Computed values

At the PET-OMat-S (machine-learned potential) level, Pb4MgS2Se3 in R-3m shows a shear modulus (Hill average) of 23.97 GPa, a Young's modulus (Hill average) of 62.00 GPa, an elastic constant C11 of 75.12 GPa, an elastic constant C12 of 31.39 GPa, an elastic constant C13 of 40.18 GPa and an elastic constant C33 of 78.11 GPa. At the PBEsol level, NiZnC4N4 in P42/mcm shows an energy of formation of 0.24 eV/atom. At the PBEsol level, triclinic SrC2 in P-1, no. 2 (input structure: variant 1 in space group P-1) shows an energy of formation of 0.08 eV/atom. When SrC2 (I4/mmm) is measured, the formation enthalpy is -18 kcal/mol (298 K). At the SevenNet-0 (machine-learned potential) level, tetragonal Pd8Ta in I4/mmm, no. 139 shows a shear modulus (Hill average) of 40.61 GPa, a Young's modulus (Hill average) of 112.6 GPa, an elastic constant C11 of 234.9 GPa, an elastic constant C12 of 123.9 GPa, an elastic constant C13 of 147.5 GPa and an elastic constant C33 of 182.7 GPa. According to PET-OMAD-S+D3(BJ) (machine-learned potential), 2H-CuYO2 in P6_3/mmc, no. 194 (+2.4% (10-10) biaxial strain, out-of-plane dimension fixed) has an energy relative to the unstrained cell of 17.16 meV/atom and a mean in-plane stress, positive in tension of 7.309 GPa. At the r²SCAN+SOC level, cubic MoW in Fd-3m, no. 227 shows a density of states within about 0.2 eV of the Fermi level of 0.471 states/eV per atom. According to rev-vdW-DF2, ZrPt3Se5Te3 in P3m1 has a volume of 23.2 Å³/atom. According to MACE-MPA-0 (machine-learned potential), rhombohedral Ni3IrV3Si5 in R3m, no. 160 has an elastic constant C44 of 40.96 GPa, a Poisson's ratio (Hill average) of 0.378, a longitudinal speed of sound in a polycrystal of 5.289 km/s, a transverse speed of sound in a polycrystal of 2.340 km/s and an elastic Debye temperature of 324.9 K. At the r²SCAN+D3(BJ) level, 1T-TaS2 in P-3m1 (+2% uniaxial strain along [11-20]) shows a calculated band gap of 0.00 eV. At the SOGGA11 level, orthorhombic Co6Mn5Si in Immm, no. 71 shows a net moment of 1.72 μB/atom. According to HISS, tetragonal Co2WNb2Ti in I4mm, no. 107 (+3% (001) biaxial strain, out-of-plane dimension fixed) has a calculated band gap of 0.00 eV. According to r2SCAN, orthorhombic Cu3CaO4 in Cmmm, no. 65 (-1% axial strain in the [010] direction) has a longest distance from O to its first shell of neighbours of 1.929 Å and a mean transverse strain of 0.265 %.